DFT results

| Formula | Symmetry | System | Theory | Remark | Formation energy [eV] |
|---|---|---|---|---|---|
| AuInSn | F-43m | neutral He interstitial, 24-atom cell, from the pure elements | optB88-vdW | doubtful: it includes the strain energy of another functional's geometry | 0.48 |